Computed values

We ran optB86b-vdW on Li2CaSiS4 (space group I-42m) and found that its formation energy is -1.5 eV/atom.
We ran M08-HX on Cd4Hg2STe5 (space group P3m1) (-1% (0001) biaxial strain) and found that its computed direct band gap is 2.432 eV.
When tungsten ditelluride (space group R3m) is calculated with HSE06, the computed direct band gap is 1.472 eV.
When Gd2Si2O7 (space group C2/m) (at 20 GPa) is calculated with HSE06, the computed band-gap energy is 6.1 eV.
When Ta2GaSi (space group R3m) is calculated with PET-OMAD-S (machine-learned potential) (remark: doubtful: it relaxed to a cell whose proportions differ from the given one's by over 8%), the C44 is 136.3 GPa, the Hill-averaged Poisson ratio is 0.287, the vL (polycrystal) is 4.822 km s⁻¹, the vt (polycrystal) is 2.635 km s⁻¹ and the elastic Debye temperature θD is 338.6 K.
When InAl2NP2 (space group I-4m2) (-3% uniaxial strain along [001]) is calculated with PBEsol, the elastic strain energy is 2.927 meV atom⁻¹ and the axial stress under uniaxial loading (tensile positive) is -1.700 GPa.
We ran PBEsol on magnesium germanium nitride (space group I-42d) (-3.6% (110) biaxial strain) and found that its volume per atom is 11 Å³ per atom.
When Y6C3Se2S (space group C2/m) (at 4.5 GPa) is calculated with PBEsol, the DOS within ~0.4 eV of EF is 0.158 states/eV per atom.